RPBE molecular dynamics predicts that one impact of a neutral 25 eV Ne atom on (100)-oriented silicon with 13.5 × 10¹⁴ fluorine atoms/cm² added to its bare p(2×2) asymmetric-dimer surface (polar angle 0°, aim 0.1 Å from highest Si, trajectory clearing an F at 0.8 Å above the top by 1.30 Å and an F at 0.6 Å above the top by 1.50 Å, T_slab = 0 K) (remark: not checked against measurements; one trajectory, not a mean) has a number of bonds of the slab remaining broken among retained atoms, after relaxation of 2 and a number of bonds formed anew between the slab's remaining atoms, relaxed structure of 3.
r2SCAN molecular dynamics gives one impact of a neutral 25 eV O atom on rearranged form of bare β-Si3N4(0001) (incident along the normal, aimed at a point 0.1 Å from the highest Si atom, on a line that passes 0.10 Å from Si 0.6 Å below the top and 1.66 Å from N at the top, slab at 0 K) (remark: not checked against measurements; one trajectory, not a mean) a number of bonds of the slab remaining broken among retained atoms, after relaxation of 3 and a number of bonds formed anew between the slab's remaining atoms, relaxed structure of 4.
r2SCAN molecular dynamics predicts that one impact of a neutral 25 eV Xe atom on one-layer-thick 2D WSe₂ (incident along the normal, aimed at a point 0.1 Å from the highest W atom, on a line that passes 1.84 Å from Se at the top and 1.87 Å from Se at the top, slab at 0 K) (remark: not checked against measurements; one trajectory, not a mean) has a number of substrate bonds left broken of 0.00.
r2SCAN molecular dynamics predicts that one impact of a neutral 25 eV Kr atom on free-standing single-layer hexagonal BN (incident along the normal, on a line that passes 0.71 Å from B at the top and 0.73 Å from N at the top, slab at 0 K) (remark: not checked against measurements; one trajectory, not a mean) has a number of substrate bonds left broken of 0.00.
r2SCAN molecular dynamics predicts that one impact of a neutral 15 eV Ar atom on (111) face of copper, initially clean, with 9.1 Cl per nm² added (incident at 0° to the surface normal, trajectory 0.84 Å from Cl (height 1.6 Å above the top) and 0.17 Å from Cu (depth 0.4 Å below the top), 0 K slab) (remark: not checked against measurements; the adsorbed layer starts crowded, so much of this may come from its strain's release; a longer run might end differently; one trajectory, not a mean) has a number of bonds of the slab remaining broken among retained atoms, after relaxation of 19 and a number of bonds formed anew between the slab's remaining atoms, relaxed structure of 21.
r2SCAN molecular dynamics gives one impact of a neutral 25 eV Ar atom on bare monoclinic HfO2(-111) (incident at 55° from the normal, on a line that passes 1.80 Å from Hf 1.2 Å below the top and 1.58 Å from O 0.4 Å below the top, slab at 0 K) (remark: not checked against measurements; one trajectory, not a mean) a number of bonds of the slab remaining broken among retained atoms, after relaxation of 2 and a number of bonds formed anew between the slab's remaining atoms, relaxed structure of 3.